{"compound": "2H-tantalum diselenide", "space_group": "P6_3/mmc", "system": "Se-site N (NSe), 1 in 16", "method": "r2SCAN+D3(BJ)", "remark": "doubtful: the cells may differ in a second way, such as a distortion that only some of them made, so their differences needn't come from the stated change", "density of states within about 0.4 eV of the Fermi level [states/eV per atom]": 0.580}
{"compound": "AlGaGe2S6", "space_group": "P312", "method": "PBEsol+D3(BJ)", "electron effective mass [electron masses]": 0.23}
{"compound": "Sc4ZrRh5", "space_group": "P4/mmm", "system": "(110) surface, 6.8 Å film", "method": "HSE06 hybrid DFT", "work function [eV]": 4.08}
{"compound": "Mg2Rh", "space_group": "P-62m", "system": "(10-10) face, 19.4 Å film", "method": "rev-vdW-DF2", "density of states within about 0.2 eV of the Fermi level [states/eV per atom]": 0.353}
{"compound": "Au2MgSiS3Se", "space_group": "Cm", "method": "r2SCAN meta-GGA", "theoretical band gap [eV]": 1.44}
{"compound": "cubic diamond (carbon)", "system": "substitutional Be (BeC), 1 in 54", "method": "MACE-MPA-0 (machine-learned potential)", "substitution energy [eV]": 4.80}
{"compound": "Sr3CaZn2", "space_group": "P4/mmm", "method": "r2SCAN meta-GGA", "density of states within about 0.4 eV of the Fermi level [states/eV per atom]": 0.824}
{"compound": "WPtAu", "space_group": "P4/nmm", "system": "(100) face, 5.5 Å film", "method": "HSE06 hybrid DFT", "work function [eV]": 4.95}